| formula | system | theory | remark | log10 of the rate constant of the reaction from the adsorbed state in s⁻¹ (400 °C) |
|---|---|---|---|---|
| methyl-functionalized amorphous SiO₂ (model of SiOCH) with 2.8 Si-CH₃/nm² and 1.4 OH/nm² | reaction O-H* + MoCl5 → O-MoCl4* + HCl at a full inhibitor layer of butylphosphonic acid (bound by BuPO3H2 + OH* → PC4H10O3* + H2O; 0.7 per nm²), 1.45 nm² supercell, gas pressure 10 Pa | transition-state theory on optB88-vdW//r2SCAN+rVV10 | not checked against measurements; one patch of a glass that a learned potential made; the slab may have a lower form; with estimated vibrations | -8.3 |